First-principles data

| formula | functional | remark | reaction energy (each species adsorbed separately) [eV] |
|---|---|---|---|
| cyclo[C(CH2)CHCHCHCH]_ad + O_ad → cyclo[C(CH)CHCHCHCH]_ad + OH_ad on the (111) surface of Rh | rev-vdW-DF2 | not checked against measurements | 0.76 |
| reaction Ti(N(CH3)2)2(Cp)* → Ti(N(CH3)2)(Cp)* + N(CH3)2* on Al-terminated γ-TiAl(110) | RPBE//rev-vdW-DF2 | this method puts whole depositions too far uphill; may include the slab's own magnetism | -0.54 |